Calculated properties

Q: What does r²SCAN give for orthorhombic ordered AgIn0.25Ga0.75 (space group Imm2, No. 44)?
A: The atomic volume is 19 Å³/atom.

Q: What does r2SCAN+rVV10 give for tetragonal Rb3Pb2Br2Cl5 (space group I4/mmm, No. 139)?
A: The Bader partial charge averaged over Rb sites is 0.89 e, the Bader partial charge averaged over Pb sites is 1.28 e, the Bader partial charge averaged over Br sites is -0.76 e and the Bader partial charge averaged over Cl sites is -0.75 e.

Q: What does r²SCAN give for orthorhombic YbBiGeO5 (space group Pbca, No. 61)?
A: The modulus of the Yb atomic spin moment with SO coupling is 0.86 Bohr magnetons.

Task: estimate the r2SCAN+U shifted to the HSE06 gap result for tetragonal MgCoCr4O8 (space group I-4m2, No. 119).
Answer: optical absorption edge at 10 μm⁻¹ (direct transitions only) 4.76 eV, 589 nm absorption coefficient due to k-conserving transitions 0.00 per μm and ideal solar cell efficiency η (thickness L = 0.5 μm, direct absorption) 0.0 %